DFT results

## vacuum-separated ZrO₂ (111) slab containing 3 cation planes and constructed from the non-centrosymmetric orthorhombic structure (space group Pca2_1), 1 O²⁻ relocated to the positive face from the negative face for every 92 Å², 1 by 2 surface cell, polar direction parallel to c
HSE06 on r2SCAN+rVV10 geometries results
remark: this method missed its lab check; the k-mesh can miss a band edge
bulk-referenced IP on the positive side of the polarization: 7.95 eV
E_vac − E_VBM(bulk) at the negative polar surface: 7.80 eV

## unsupported 5-cation-layer Hf₀.₅Zr₀.₅O₂ (010) slab cleaved from the monoclinic P21/c phase, Hf and Zr ordered on alternating planes, unpassivated
one-shot HSE06 on r2SCAN+rVV10 orbitals and geometries results
remark: this method missed its lab check; it may have no barrier to the lower form; only metastable; the k-mesh can miss a band edge
depth of the bulk valence band maximum below the higher of the two surface vacuum levels: 8.89 eV
bulk-referenced ionization potential on the side with the lower vacuum level: 8.71 eV

## freestanding MgO thin film with (210) surfaces and 5 cation layers derived from the Fm-3m rocksalt structure, clean surface
one-shot HSE06 on r2SCAN+rVV10 orbitals and geometries results
remark: not checked against measurements; the k-mesh can miss a band edge
IP (average of both sides): 6.30 eV
electron affinity E_vac − EC (avg. of both sides): 2.12 eV
theoretical electronic band gap (counting any surface states): 4.2 eV

## unsupported slab model of β-Ga₂O₃(001) built from 6 cation layers of the C2/m crystal, indices based on a 12.2 × 3.0 × 5.8 Å unit cell, +2% in-plane biaxial strain, no adsorbates
r2SCAN+rVV10 results
remark: the same calculation in HSE06 missed its lab check; the k-mesh can miss a band edge
ionisation potential from the bulk valence band maximum averaged over the two faces: 9.29 eV

## freestanding (101)-oriented tetragonal HfO₂ (P42/nmc) thin film with a thickness of 5 cation layers, hkl in the 3.6 × 3.6 × 5.2 Å cell setting, 4 HF/45 Å² adsorbed on each face
one-shot HSE06 on r2SCAN+rVV10 orbitals and geometries results
remark: this method missed its lab check; it may have no barrier to the lower form; sensitive to the arrangement of H; only metastable; the k-mesh can miss a band edge
depth of the bulk valence band maximum below the higher of the two surface vacuum levels: 7.37 eV
bulk-referenced ionization potential on the side with the lower vacuum level: 7.31 eV

## freestanding (112̄0)-oriented film of wurtzite AlN (P63mc, 10 cation layers thick), H₂O uptake: 1 per 27 Å² per face
one-shot HSE06 on r2SCAN+rVV10 orbitals and geometries results
remark: not checked against measurements; sensitive to the arrangement of H; the k-mesh can miss a band edge
IP (average of both sides): 6.08 eV
electron affinity E_vac − EC (avg. of both sides): 2.37 eV
theoretical electronic band gap (counting any surface states): 3.7 eV

## free-standing brookite TiO₂ nanosheet with (001) faces and 6 cation layers, hkl in the 9.2 × 5.4 × 5.1 Å cell setting, 2 HF/50 Å² adsorbed on each face
r2SCAN+rVV10 results
remark: the same calculation in HSE06 missed its lab check; sensitive to the arrangement of H; the k-mesh can miss a band edge
ionisation potential from the bulk valence band maximum averaged over the two faces: 8.00 eV

## freestanding (0001)-oriented film of wurtzite GaN (P63mc, 3 cation layers thick), 2×2 supercell, 3 F⁻ adsorbed on the positive surface and as many H⁺ on the negative surface per 35 Å² cell
r2SCAN+rVV10 results
remark: the same calculation in HSE06 missed its lab check; sensitive to the arrangement of H; the k-mesh can miss a band edge
bulk-referenced IP on the positive side of the polarization: 7.48 eV
E_vac − E_VBM(bulk) at the negative polar surface: 4.36 eV

## vacuum-separated Hf₀.₅Zr₀.₅O₂ (100) slab containing 6 cation planes and constructed from the non-centrosymmetric orthorhombic structure (space group Pca2_1), polar axis c, Hf and Zr in alternate planes, 1×2 cell, bare, doped with 1 Ge for Hf per 51 Å² cell, dopants in the middle layers
one-shot HSE06 on r2SCAN+rVV10 orbitals and geometries results
remark: not checked against measurements; includes the doped film's leaving its phase; the k-mesh can miss a band edge
ionisation energy (face with the higher vacuum level before doping): 8.40 eV
ionisation energy (face with the lower vacuum level before doping): 8.33 eV
electron affinity (face with the higher vacuum level before doping): 3.06 eV
electron affinity (face with the lower vacuum level before doping): 2.99 eV
theoretical electronic band gap (counting any surface states): 5.3 eV

## free-standing Al₂O₃(001) (θ parent phase, C2/m, thickness of 6 cation layers), indexing cell 11.8 × 2.9 × 5.6 Å, surface cell 2×1, H₂O coverage per face: 3 per 34 Å²
r2SCAN+rVV10 results
remark: not checked against measurements; some molecules are loosely bound and turn easily; sensitive to the arrangement of H; the k-mesh can miss a band edge
IE (higher-E_vac face): 7.42 eV
ionisation energy on the lower-vacuum-level side: 6.94 eV
electron affinity of the surface with the higher vacuum level: 1.81 eV
electron affinity (EA) on the lower-vacuum-level side: 1.33 eV
theoretical electronic band gap (counting any surface states): 5.6 eV

## a free-standing (100) film of 7 cation layers cut from rock salt (Fm-3m) MgO, 3×3 cell, bare, doped with 1 Ca for Mg per 79 Å² cell, dopants in the second cation layer
r2SCAN+rVV10 results
remark: not checked against measurements; the k-mesh can miss a band edge
ionisation energy at the face closer to the dopants: 5.51 eV
VBM depth below the far-side vacuum level: 5.47 eV
electron affinity (EA) at the face closest to the dopants: 1.24 eV
electron affinity Eea of the film face away from the dopants: 1.20 eV
theoretical electronic band gap (counting any surface states): 4.3 eV